Pd3Pt2Ga2 in No. 12 by r²SCAN -> interband ε_2 at 3 eV 10, interband ε_2 at 5 eV 6.4
CH7ClCuN2O6 in No. 62 by r²SCAN+U+rVV10 -> Cl quadrupolar coupling constant C_Q (absolute value) 0.866 MHz, highest NQR transition frequency for Cl 0.495 MHz